Simulation summary

orthorhombic GePtS (Pmn2_1); r2SCAN+rVV10; calculated minimum direct energy gap: 1.34 eV